Crystal	Space group	Method	Result
C13H12O2S2	#2	r2SCAN+rVV10 shifted to the HSE06 gap	refractive index at 589 nm in a direction 45° from the b axis 1.70; refractive index at 589 nm at 29° to the c axis 1.88; index of refraction at 589 nm along a principal axis tilted 9° from a 1.99
InBa11Sb9	#45	r2SCAN+rVV10 shifted to the HSE06 gap	refractive index na at 589 nm 3.78; refractive index for 589 nm light polarised parallel to the b-axis 4.19; refractive index at 589 nm for light polarized along c 3.76
CrYbTeO6	#163	r2SCAN+U shifted to the HSE06 gap	real part of the refractive index at 589 nm with the electric field perpendicular to c 1.99; refractive index at 589 nm for light polarized along c 1.97
C10H8Cl2CuN2	#2	r2SCAN+rVV10 shifted to the HSE06 gap	index of refraction at 589 nm along a principal axis tilted 30° from a 1.61; refractive index at 589 nm in a direction 5° from the b axis 1.99; refractive index at 589 nm at 51° to the c axis 2.13